orthorhombic Y2Fe2C2H (Pmmm, #47) was studied in r2SCAN meta-GGA, where its E_f equals -0.31 eV per atom.